Computed values

Task: estimate the LDA result for a (101̄1)-oriented AlB2-type VB₂ surface (3.9 Å slab) (remark: doubtful: it includes the strain energy of another functional's geometry).
Answer: E_surf 3.0 J/m2

Task: estimate the PET-MAD-S 1.6 (machine-learned potential) result for a (110)-oriented cubic AgPdSr₂ surface [#225] (5.3 Å slab).
Answer: E_surf 0.5 J/m2

Q: What does HSE06 give for the (100) surface of ScRu2Ga2 [P4/mbm] (3.5 Å film) (remark: doubtful: it includes the strain energy of another functional's geometry)?
A: The E_surf is 1.8 J/m2.

Task: estimate the vdW-DF3-opt1 result for a (110)-oriented cubic AlRhRuSi surface [#216] (10.4 Å slab) (remark: doubtful: it includes the strain energy of another functional's geometry).
Answer: E_surf 1.8 J/m2